Calculations on Ga2In3N5 [C2/m] with HSE06 hybrid DFT yield a calculated smallest direct gap of 2.191 eV. With HSE06 hybrid DFT, we obtain for Zn4SeTe2S [Cm] a calculated smallest direct gap of 1.834 eV and a hole mass (harmonic mean over directions) of 0.356 m_e. With DSH, we obtain for GaBN2 [P-6m2] (at 3 GPa) a calculated smallest direct gap of 3.691 eV. With HSE06 hybrid DFT, we obtain for rhombohedral AgYIn₂I₆ [R3, No. 146] (same cell size and shape as KYIn₂I₆) a calculated smallest direct gap of 3.370 eV and a hole mass (harmonic mean over directions) of 1.131 m_e. With r2SCAN meta-GGA, we obtain for Lu3YO6 [R-3] (on the lattice of Lu3ScO6) a calculated smallest direct gap of 4.585 eV. With HSE06+D3, we obtain for monoclinic C₅H₅ClIN [P2₁/m, No. 11] (under uniaxial strain of -0.75% in the [001] direction) a calculated smallest direct gap of 3.110 eV and a hole mass (harmonic mean over directions) of 3.231 m_e. Calculations on rhombohedral Al₄ZrTi₂O₁₂ [R3̄, No. 148] (under uniaxial strain of +1.5% in the [112̄0] direction) with r2SCAN meta-GGA yield a calculated smallest direct gap of 3.671 eV. With r2SCAN meta-GGA, we obtain for rhombohedral HgInPSe [R3m, No. 160] a calculated smallest direct gap of 0.216 eV.